DFT results

| formula | symmetry | case | method | remark | result | experiment |
|---|---|---|---|---|---|---|
| La₂Pd₂Au₃ (001) surface | C2/m, No. 12 | d_slab = 6.7 Å | LDA | - | work function Φ 4.92 eV | - |
| ScAlTa2O8 | Cmmm | - | r²SCAN+rVV10 | - | E_f -3.34 eV per atom | - |
| L10 TiAl | - | - | LDA | - | average DOS within approximately ±0.4 eV of the Fermi level 0.932 states/eV per atom | - |
| Zn₂GeO₄ | I4₁/amd, No. 141 | Bi substitutional on Ge, 1 of 4 replaced | HSE06 | doubtful: it includes the strain energy of another functional's geometry | substitutional energy 3.64 eV | - |
| SrSnTeO₆ (11-20) surface | P312, No. 149 | d_slab = 10.7 Å | SCAN+rVV10 | - | IP 7.11 eV | - |
| Cr3Si-type Ti₃Pt | - | Pd substitutional on Pt, 1 of 8 replaced | SevenNet-0 (machine-learned potential) | - | substitutional energy 1.04 eV | - |
| Pd₂AuZn (110) surface | Fm-3m, No. 225 | d_slab = 6.6 Å | r2SCAN | - | nearest-neighbor distance averaged over all atoms 2.658 angstrom; film thickness measured between the outermost atomic centers 4.736 angstrom; shortest nearest-neighbor distance 2.639 angstrom | - |
| VNi₂Al₃ | P4/mmm, No. 123 | - | WC | - | average DOS within approximately ±0.2 eV of the Fermi level 0.456 states/eV per atom | - |
| CdAl₄Sb₄S | R3m, No. 160 | - | SevenNet-0 (machine-learned potential) | without LO-TO splitting | highest optical phonon frequency at Γ 404 cm^-1 | - |
| TaNb₃W₂C₃ | P3m1, No. 156 | neutral W-on-Nb antisite defect (site 3 of 3), vs. pure elements, 36 atoms/cell | r2SCAN | - | formation energy 0.88 eV | - |
| Ba2Pt4InSn | P-3m1 | (10-10) surface, 12.0 Å film | HSE12 | - | theoretical E_g 0.00 eV | - |
| CaZrP₂ | R-3m, No. 166 | Ti substitutional on Zr, 1 of 7 replaced | r2SCAN | - | lattice constant a 3.839 angstrom; unit cell dimension c 19.78 angstrom; average bond length at the dopant site (6 nearest neighbors) 2.587 angstrom; change in average atomic volume -1.248 % | - |
| CdAs₄ | P2₁/c, No. 14 | Ge substitutional on As (4-fold site), 1 of 24 replaced | HSE06 | doubtful: it includes the strain energy of another functional's geometry | substitutional energy 0.72 eV | - |
| K₃CrH₆ | Fm-3m, No. 225 | neutral native Cr interstitial, 40 atoms per supercell | r2SCAN | - | total spin moment per cell 18 Bohr magnetons; maximum site-projected spin moment 3.151 Bohr magnetons | - |
| ZrTaAg | P4/nmm, No. 129 | - | EAM (force field) | - | stiffness matrix element C44 67.02 GPa; Poisson's ratio (Hill) 0.353; isotropic aggregate V_P 4.154 km s⁻¹; transverse sound velocity v_t of the polycrystalline aggregate 1.982 km s⁻¹; θ_D from the mean sound velocity 246.4 K | - |
| Y₆P₂As₃Sb | C2/m, No. 12 | - | PET-OMat-S (machine-learned potential) | - | incompressibility 72 GPa | - |
| hexagonal BaTiO3 | P63/mmc | Cu substituting for Ti (site 1 of 2), 1 in 6 | PBEsol | - | theoretical maximum gap around the Fermi energy 1.529 eV; theoretical gap between the highest occupied and lowest unoccupied levels 0.000 eV | undoped BaTiO3 (tetragonal, P4mm): band gap = 3.3 eV |
| Co₂Ge | - | (100)-oriented film, ≈7 Å thick, Co → Ni substitution at the outermost Co sites | HSE06 | - | theoretical E_g 0.00 eV | - |
| Ca₂GaGeAs | P2₁/m, No. 11 | P substitutional on Ge, 1 of 6 replaced | LDA | - | theoretical gap between the highest occupied and lowest unoccupied levels 0.000 eV | - |
| WTiMo₂Se₇S | P1, No. 1 | pair in the close arrangement | PET-MAD-S 1.6 (machine-learned potential) | doubtful: it includes the strain energy of another functional's geometry | defect pairing energy (negative when pairing is favourable) 0.017 eV | - |
| AgCu₅ (010) surface | Amm2, No. 38 | d_slab = 5.3 Å | HSE06 | - | theoretical E_g 0.00 eV | - |
| BaZnSe₂ | Pnma, No. 62 | - | HSE06 | - | V/N 29.6 Å^3/atom | - |
| Cs₃SO₄F | P-43m, No. 215 | - | r2SCAN | - | theoretical maximum gap around the Fermi energy 5.192 eV; theoretical gap between the highest occupied and lowest unoccupied levels 5.192 eV | - |
| Nb₂Pt₉Al | P4/mmm, No. 123 | neutral Pt vacancy (site 3 of 4), vs. pure elements, 24 atoms/cell | r²SCAN+SOC | doubtful: it includes the strain energy of another functional's geometry | formation energy 1.89 eV | - |
| Ga₆NP₂As₃ | C2, No. 5 | neutral As vacancy (site 3 of 3), 36 atoms per supercell | LDA | - | theoretical gap between the highest occupied and lowest unoccupied levels 0.000 eV | - |
| pyrite-type GeN₂ (110) surface | - | d_slab = 9.9 Å | PBEsol | - | surface formation energy 2.47 J m-2 | - |
| AcCuTeO₆ (11-20) surface | P312, No. 149 | d_slab = 10.4 Å | PBEsol | - | conduction band minimum below the vacuum level 6.16 eV | - |
| Hf₅Nb₄C₆ | P1, No. 1 | - | PET-OMAD-S (machine-learned potential) | - | V/N 13.7 Å^3/atom | - |
| MgCd₄Se₅ (100) surface | I-4, No. 82 | d_slab = 4.8 Å | HSE06 | - | nearest-neighbor distance averaged over all atoms 2.512 angstrom; film thickness measured between the outermost atomic centers 3.877 angstrom; shortest nearest-neighbor distance 2.473 angstrom | - |
| Tl₂CdGeS₄ (100) surface | I-42m, No. 121 | d_slab = 11.5 Å | LDA | doubtful: it includes the strain energy of another functional's geometry | surface formation energy 0.30 J m-2 | - |
| WIr₂Al (110) surface | P4/mmm, No. 123 | d_slab = 10.0 Å | r2SCAN | - | work function Φ 4.82 eV | - |
| CsO3Br | R3m | (11-20) surface, 6.4 Å film | PBEsol | - | theoretical minimum direct energy gap 4.381 eV | - |